Calculated properties

When VTi2N3 [P6_3/mmc, No. 194] is calculated with DFT-r2SCAN, the volume per atom is 9.2 Å³/atom.
When Al14Zn3O24 [I-4m2, No. 119] is calculated with DFT-HSE06, the volume per atom is 9.4 Å³/atom.